Within r2SCAN + SOC, MnCo2AuN (P4/mmm) is found to have a μ_orb of Mn (spins ∥ c) of 0.000 μB, a μ_orb of Co (spins ∥ c) of 0.056 μB, a μ_orb of Au (spins ∥ c) of 0.047 μB, a m_orb(Mn) for M ∥ a of 0.007 μB and a m_orb(Au) for M ∥ a of 0.051 μB.